crystal  symmetry  system  functional  result
W2SSeTe2  P3m1  neutral Se vacancy, 24-atom cell  LDA  calculated highest occupied to lowest unoccupied eigenvalue gap 0.000 eV
ordered Sn0.25Ge0.75  #5  -  SCAN  density of states within about 0.4 eV of the Fermi energy 0.048 states/eV per atom
CMgN2(11-20) surface  #194  film 6.5 angstroms in thickness  HSEsol  electron affinity χ 1.7 eV
Ba2Pd4ScSn3  #115  neutral antisite Sc on the Sn sublattice (ScSn) (5-fold site), 30-site supercell  HSE06  density of states within about 0.4 eV of the Fermi energy 0.488 states/eV per atom